Calculated properties

| Compound | Symmetry | System | Functional | Remark | Result |
|---|---|---|---|---|---|
| amorphous In-Ga oxide (In:Ga = 3:1) | - | Ga atom (bonded to 4 O at 1.81 to 1.98 Å), defect-free, quenched sample 3 | HSE06 on r²SCAN geometries | such values missed their lab check; a learned potential made the glass | quadrupole interaction constant C_Q of the ⁷¹Ga nucleus 23.3 MHz |
| gas-phase reaction [TiCl4]2 → 2 TiCl4 | - | - | ωB97M(2)//PBE0-D3(BJ) | not checked against measurements; the dimer is a loose pair | dissociation enthalpy at 298 K 11.1 kJ mol⁻¹ |
| gaseous RuCp(SiH3)(CO)2⁻ | - | doublet, anion of: dicarbonyl(cyclopentadienyl)(silyl)ruthenium | ωB97X-D3(BJ) | - | Hirshfeld spin population ρ_s(Cp) 0.18; Hirshfeld spin population (N_α − N_β) of the SiH₃ moiety 0.02; min. Hirshfeld spin on one CO ligand 0.09; highest CO ligand spin population (Hirshfeld) 0.32 |
| w-AlN | - | C_N, net spin 0 μB at charge +3 and 1 μB at charge +2 | HISS | one charge is never the lowest (negative U); a lower electronic state was found; the spin is unsure; such values missed their lab check | 0 K emission peak width (FWHM) for capture of a CBM electron by the +3 charge state 0.65 eV |
| low-density amorphous structure of InGaZnO4 at 5.24 grams per cubic centimetre | - | O atom (bonded to 1 In and 2 Ga; 2.76 Å from the defect) at an O vacancy holding one H (charge -1; as H on metal; the missing O was bonded to 1 In, 1 Ga and 1 Zn; nearest metals Ga at 1.7 Å, Zn at 1.9 Å, Zn at 2.9 Å, In at 3.2 Å and In at 3.6 Å) | HSE06 on r²SCAN geometries | such values missed their lab check; a learned potential made the glass; it may ionize in a larger cell; metals trap two of the electrons, and in HSE06 such forms are almost never as stable as charge +1 | ¹⁷O quadrupolar coupling constant C_Q 5.50 MHz |
| SiCl4 adsorbed at the Ni-terminated (100) face of δ-Ni2Si, with axes b < a < c | - | - | r²SCAN+rVV10//rev-vdW-DF2 | the same calculation in rev-vdW-DF2 missed its lab check on binding energies | harmonic Gibbs free energy of adsorption at 10 Pa and 200 °C 0.09 eV; harmonic Gibbs free energy of adsorption at 10 Pa and 300 °C 0.33 eV; harmonic Gibbs free energy of adsorption at 10 Pa and 400 °C 0.57 eV |
| NiAl | Pm-3m | under a constant hydrostatic pressure of 4 GPa, in tension along [111], other stresses relaxed, stress and strain counted from the hydrostatic state | DFT-r2SCAN | - | length of the most stretched Ni–Al bond at 0% tensile strain 2.460 angstrom; length of the most stretched Ni–Al bond at 1% tensile strain 2.484 angstrom; length of the most stretched Ni–Al bond at 2.5% tensile strain 2.521 angstrom; length of the most stretched Ni–Al bond at 5% tensile strain 2.583 angstrom; length of the most stretched Ni–Al bond at 7.5% tensile strain 2.644 angstrom; length of the most stretched Ni–Al bond at 10% tensile strain 2.706 angstrom |
| clean silicon (111) surface with a 2×2 array of adatoms | - | neutral As atom on Si's site, 1.54 nm² cell | rev-vdW-DF2//r²SCAN+rVV10 | r2SCAN+rVV10 missed its lab check | segregation energy from the sixth atomic layer to an adatom's place (negative if favourable) -0.80 eV; segregation energy from the sixth atomic layer to the top atomic layer (a site that bears an adatom) (negative if favourable) -0.63 eV; segregation energy from the sixth atomic layer to the top atomic layer (a threefold site) (negative if favourable) -1.34 eV; ΔE_seg(L6→L2), negative for favourable segregation -0.30 eV; total-energy difference E_3rd layer − E_6th layer -0.20 eV |
| aqueous cleavage of the Si-F bond of Si(SiH3)3-F (a cluster model of silicon after a halogen's etch) by HO2⁻ (keeping its O-O bond) | - | 3 further explicit waters, etchant at 1 mol/L, associative path | r²SCAN-D4/SMD//B3LYP-D4 | this method missed its lab check; the change with temperature is unreliable | log10 of the reaction rate per bond in 1/s from the Eyring equation at 80 °C with 1 M etchant 6.3 |
| fluorinated m-HfO2(-111), F areal density 18.3 × 10¹⁴ cm⁻² | - | reaction Hf* + F* + CF3COOH(g) → Hf(CF3COO)* + HF(g) at a top Hf atom (originally bonded to already come out onto the surface, 6.3 Å from its site, and has 6 F), in a rebuilt form of the surface, 1.31 nm² cell | HSE06-D3(BJ)//r²SCAN+rVV10 | not checked against measurements; the surface has many rebuilt forms, and lower ones may exist; the surface is metastable, as it has a lower form | reaction energy ΔE for taking up the ligand 0.05 eV |
| SiO2 film on the Si(001) substrate in model 2 | - | O atom (bonded to 2 Si at 1.64 to 1.65 Å with an angle of 163°; 3.8 Å from the defect's centre; 2.4 Å into the amorphous SiO2 from the interface) at interstitial H (charge +1; 5.4 Å into the amorphous SiO2 from the interface) in a stack | r²SCAN ΔSCF on HSE06 geometries | atoms' shifts narrowly missed their lab check; one small model of the interface | ΔBE (O 1s, same atom, with defect minus without) 0.63 eV |
| supported Ir3 cluster on SiO2(101) in the α-cristobalite phase (NH2 density 4.9 nm⁻²) | - | lowest form found, unreacted with the surface | r²SCAN+rVV10 | this method missed its lab check; may include a change of the surface itself; the surface is metastable, as it has a lower form | −E_form per atom of the adsorbed cluster, relative to isolated adatoms (positive = stable) 0.90 eV; energy per atom above the bulk-metal reference 3.64 eV; mean adsorption energy per atom relative to free atoms (positive = exothermic) 3.94 eV |
| clean Ge(001)-2×1 with −1.5% in-plane biaxial strain | - | reaction SiH2Cl2(g) → SiH2Cl* + Cl* (dissociative adsorption; the two halves go to facing atoms of two dimer rows) at whichever two nearby dimer atoms give the lowest path (bare Ge and bare Ge), 2.48 nm² cell | r²SCAN+rVV10 | not checked against measurements | adsorption energy of the reactant before it reacts (negative values mean binding) -0.43 eV; energy change on going from the separated reactants to the product -1.16 eV; reaction energy for the lowest-energy site found, from separated reactants to product -1.21 eV |
| RuAl | Pm-3m | free-standing 0.43 nm thick (111) film, 5 atomic layers, both faces Al-terminated, 300 K, current along [1-21] | RPBE on rescaled r²SCAN geometries | not checked against measurements; functionals differ widely on its moments | conductance per unit width in the ballistic limit (Fermi energy shifted by -0.2 eV) 4.46 G₀/nm; conductance per unit width in the ballistic limit (Fermi energy shifted by -0.1 eV) 4.06 G₀/nm; conductance per unit width in the ballistic limit (Fermi energy shifted by +0.1 eV) 5.27 G₀/nm; conductance per unit width in the ballistic limit (Fermi energy shifted by +0.2 eV) 5.61 G₀/nm |
| acac(ads) → CH3CCHC(CH3)O(ads) + O(ads) on Al3Sc(111) with mixed Al/Sc termination | - | acac: acetylacetonate | harmonic transition-state theory on rev-vdW-DF2 | this method missed its lab check on barriers | log10 of the forward rate constant in s⁻¹ at 200 °C 9.7; log10 of the forward rate constant in s⁻¹ at 300 °C 10.2; log10 of the forward rate constant in s⁻¹ at 400 °C 10.5; log10 of the reverse reaction rate per site in s⁻¹ at unit coverages and 300 °C -4.2 |
| surface reaction NH_ad → H_ad + N_ad on the mixed Ru–Si termination of RuSi(110) (structure type CsCl) | - | - | rev-vdW-DF2 | - | breaking N-H bond distance at the TS 1.55 angstrom; magnitude of the imaginary vibrational wavenumber at the saddle point, slab kept rigid 1135 cm-1; Bader charge on the adsorbate in the transition state (net) -1.27 e; change in forward activation energy on including zero-point energy -0.17 eV |